Simulation summary

r²SCAN+rVV10 predicts that the HfSiO4(101)/Rh(001) interface has an interlayer distance at the interface of 2.05 Å. r²SCAN+rVV10 gives the TiO2-terminated BaTiO3(001)/NiAl(110) interface an interlayer distance at the interface of 2.02 Å.